At the HSE06 level, Pt on C's site in C (Fd-3m) (charge -2, spin 1, about C3v symmetry, nucleus: C with 4 C at 1.51 to 1.55 Å, 4.01 Å from the atom with the most spin, mean of 3 alike) (remark: the ground state is unsure) shows an isotropic ¹³C hyperfine coupling a of 9.41 MHz, an axial ¹³C hyperfine coupling b (A∥ = a + 2b) of 0.82 MHz, a net spin on the atom (in its Voronoi cell) of 0.014 electrons, a net s spin on the atom (in its PAW sphere) of 0.003 electrons and a net p spin on the atom (in its PAW sphere) of 0.007 electrons.